Calculations on TiReS4 (P-6m2, No. 187) (pressurized to 2 GPa) with DFT-LDA yield a net moment of 0.00 μB/atom. With AM05, we obtain for ZrCo6Ge3Si3 (P-6m2) (+1.6% uniaxial strain along [1-100]) a density of states within about 0.4 eV of the Fermi level of 0.708 states/eV per atom. Calculations on In2PAs (R3m) with mBJ yield a computed band gap of 0.74 eV. Calculations on B8N7P (Cm, No. 8) (-1.6% uniaxial strain parallel to [100]) with DFT (PBE) yield a longest distance from B to its first shell of neighbours of 1.815 Å and a mean transverse strain of 0.175 %.